Computed values

At the PBE+D3(BJ) level, vanadium at the Nb position in hafnium niobium sulfide HfNbS₄ (P3̄m1) (substituted fraction x = 1/4) (remark: doubtful) shows a net magnetic moment of the simulation cell (spin only) of 2.402 Bohr magnetons.
According to PBEsol, Nb substituting for Zr in BaSrZr2O6 (I-42m) (1 in 8) (remark: doubtful: the moment doesn't fit the electron count, so bands are partly filled on this k-mesh) has a net magnetic moment of the simulation cell (spin only) of 0.555 Bohr magnetons and a maximum local spin moment of 0.147 Bohr magnetons.
At the LDA level, a neutral vacancy on the O sublattice (next to 1 Hf, 1 Ti and 1 V) in hafnium titanium vanadium oxide HfTi₂VO₈ (Cmmm) (24-atom supercell) shows a net magnetic moment of the simulation cell (spin only) of 3.999 Bohr magnetons.
According to rSCAN, Bi at the Te position in a sheet of gallium telluride (substituted fraction x = 1/18) (remark: doubtful) has a net magnetic moment of the simulation cell (spin only) of 1 Bohr magnetons.
According to LDA, Al substituting for C in dolomite-type MgCdC2O6 (R-3) (1 in 8) (remark: doubtful) has a net magnetic moment of the simulation cell (spin only) of 0.000 Bohr magnetons and a maximum local spin moment of 0.000 Bohr magnetons.
At the revTPSS level, Cu at the Ni position (next to 8 Ni and 4 Pt) in PtNi₃ intermetallic (Cmmm) (doped with 16.7% copper) (remark: doubtful) shows a net magnetic moment of the simulation cell (spin only) of 3.661 Bohr magnetons.
At the HSE06 level, a neutral vacancy on the Be sublattice in wurtzite beryllium telluride (P6₃mc) (48-atom supercell) (remark: doubtful) shows a net magnetic moment of the simulation cell (spin only) of 2 Bohr magnetons.
At the PBE+D3(BJ) level, Sc substituting for Mo (site 2 of 4) in Mo4Se3S5 (Cm) (25% Sc) (remark: doubtful) shows a net magnetic moment of the simulation cell (spin only) of 0.291 Bohr magnetons and a maximum local spin moment of 0.166 Bohr magnetons.